DFT results

formula & space group & case & method & remark & ΔE_sub [eV] \\
\hline
intermetallic MnFePt3Ni3 & P-4m2 & Ti(Mn), 1 of 4 replaced & DFT-r2SCAN & - & -1.25 \\
LiInPb2O6 & R3 & Hg substituting for In, 1 in 4 & DFT (LDA) & doubtful: it includes the strain energy of another functional's geometry & 4.24 \\